O segregated at the Σ5 (210)[001] symmetric tilt grain boundary in bcc W, lowest-energy site, one solute atom per 0.90 nm² by r2SCAN → distance between the oxygen solute and its closest tungsten neighbor 2.04 Å, net Bader charge of the O solute -1.30 e, Voronoi polyhedral volume of the O solute atom 12.0 Å³